Calculated properties

the gas-phase dissociative ionization e⁻ + GeCl2(OMe2) → GeCl2⁺ + Me2O + 2 e⁻ was studied in PBE0-D3(BJ)//ωB97X-D3(BJ) (remark: not checked against measurements), where its thermochemical threshold energy at 0 K equals 10.68 eV. The reaction SiH2Cl* + H* → SiH2* + HCl(g) (elimination from an adsorbed fragment; the group's Cl leaves with the other site's H, and its Si atom bonds to that site) at neighbouring atoms of two dimers in one row (Ge-SiH2Cl and Ge-H) on H-terminated Si(001)-(2×1) except at the reaction site (2.36 nm² surface cell) was studied in RPBE//r²SCAN+rVV10 (remark: not checked against measurements), where its activation barrier (from the start of the path) equals 2.50 eV and its reverse barrier (from the adsorbed products) equals 0.91 eV. the gas-phase dissociative electron attachment e⁻ + AlF(NH2)2 → Al(NH2)2⁻ + F was studied in r²SCAN-D4//ωB97X-D3(BJ) (remark: not checked against measurements), where its thermochemical threshold energy at 0 K equals 5.86 eV. The reaction [C6H13S]* + Hf(NMe2)4 → NMe2* + [C6H13S]Hf(NMe2)3 (Hf(NMe2)4 = tetrakis(dimethylamido)hafnium) at a full inhibitor layer of hexanethiol (bound by HexSH + OH* → C6H13S* + H2O; 4.2 per nm²) on amorphous HfO₂ film surface with an areal OH density of 6.7/nm² (1.19 nm² supercell, gas pressure 10 Pa) was studied in transition-state theory on ωB97M-V//r²SCAN+rVV10 (remark: not checked against measurements; from a constrained structure, not a true saddle; one patch of a glass that a learned potential made; the constraint may raise the top; the products lie above the transition state; with estimated vibrations), where its log10 of the rate constant of the reaction from the adsorbed state in s⁻¹ (250 °C) equals -10.6.